- Sn2SSe3 (space group P-3m1): PBE+D3(BJ) lattice parameter a 3.798 Å, cell length c 23.82 Å